{"compound": "Tb2MgGe2(100)", "space_group": "P4/mbm", "system": "outermost layer half a layer of Mg, subsurface Ge", "method": "DFT (r2SCAN)", "scalar surface stress ½ Tr f (positive if tensile) [N/m]": 0.7}
{"compound": "orthorhombic barium germanate", "system": "substitutional N impurity at the O site (NO), Wyck. 4a, frac. coords. 0.21 0.29 0.95", "method": "hybrid DFT (HSE06)", "ε(2+/+) − Ev [eV]": 1.11, "Ec − ε(2+/+) [eV]": 4.37, "ε(+/0) − Ev [eV]": 1.90, "Ec − ε(+/0) [eV]": 3.58, "ε(0/−) − Ev [eV]": 2.26, "Ec − ε(0/−) [eV]": 3.23}
{"compound": "Rb3CrF7(100)", "space_group": "P4/mbm", "system": "outermost layer Rb, subsurface F, from the bulk band edges", "method": "r2SCAN+U", "valence band maximum below the vacuum level [eV]": 6.40}
{"compound": "monoclinic hafnium oxide", "space_group": "P2_1/c", "system": "Lu–La defect pair (LuHf–LaHf)", "method": "hybrid DFT (HSE06)", "remark": "the host may rearrange around La_Hf–Lu_Hf(+2); the host may rearrange around La_Hf(+2)", "binding energy Eb (positive if bound) for Fermi level at the host's own trapped hole's level [eV]": 1.07}
{"compound": "sodium silicide", "space_group": "C2/c", "system": "substitutional Ga impurity at the Si site (GaSi), at (0.06, 0.2, 0.69), Wyckoff 8f", "method": "r2SCAN with HSE06 band edges", "number of unpaired electrons per defect of charge +1": 0.00, "number of unpaired electrons per defect of charge 0": 1, "number of unpaired electrons per defect of charge -1": 0.00}
{"compound": "YWN3", "space_group": "C2/c", "system": "substitutional Cr impurity at the W site (CrW)", "method": "hybrid DFT (HSE06)", "ε(0/−) − Ev [eV]": 1.97, "Ec − ε(0/−) [eV]": 1.41, "ε(−/2−) − Ev [eV]": 2.55, "Ec − ε(−/2−) [eV]": 0.83}
{"compound": "rubidium hexafluoroantimonate(01-12)", "space_group": "R-3", "system": "outermost layer F, subsurface F, from the bulk band edges", "method": "hybrid DFT (HSE06)", "EA [eV]": 3.64}
{"compound": "TbRu2Ge2(101)", "space_group": "I4/mmm", "system": "outermost layer half a layer of Tb, subsurface Ru", "method": "DFT (r2SCAN)", "change in distance of the outermost Tb atoms from the slab midplane on relaxation [angstrom]": -0.44}